formula	symmetry	functional	result
RbLiCdTe2	I-4m2	r2SCAN	ε_∞ (r2SCAN) 5.36
In₂F₃	C2/m, #12	r2SCAN+rVV10	D_calc 5.44 g/cm3; energy above the convex hull of competing phases 9 meV/atom; E_coh 3.85 eV per atom